* CH3NCH adsorbed on Ru/Si-terminated CsCl-type RuSi(110): rev-vdW-DF2 q_ads (Bader) -0.27 e, Δφ on adsorption at 0.97 nm² per adsorbate -0.77 eV, highest-frequency harmonic mode of the adsorbate 3002 cm^-1
* atom of hydrogen bound to the Si-terminated (112) face of tetragonal MoSi₂ already covered with 14.5 extra silicon atoms per square nanometer, 1.24 nm² cell: rev-vdW-DF2 (remark: the layer is metastable) q_ads (Bader) -0.63 e, adsorption-induced work function change -0.01 eV, highest-frequency harmonic mode of the adsorbate 2053 cm^-1
* AlH3(N(CH3)3) adsorbed on Al-terminated RuAl(100) precovered with 14.9 Al per nm², 1.07 nm² cell: rev-vdW-DF2 (remark: a bond is so stretched that an adsorbate may be little more than its pieces; an adsorbed state may be short-lived; the layer is metastable) q_ads (Bader) -0.20 e, adsorption-induced work function change -0.69 eV, highest-frequency harmonic mode of the adsorbate 3045 cm^-1
* cyclo[CH₂CH₂CH₂CHCH₂CH₂CHCH](ads) on Cu(111): rev-vdW-DF2 q_ads (Bader) -0.22 e, Δφ on adsorption at 0.9 nm² per adsorbate -0.90 eV, highest-frequency harmonic mode of the adsorbate 2990 cm^-1